DFT results

When the gas-phase dissociative ionization e⁻ + BMeF → BF + CH3⁺ + 2 e⁻ is calculated with ωB97M-V//ωB97X-D3(BJ) (remark: not checked against measurements), the 0 K thermochemical threshold energy is 11.78 eV.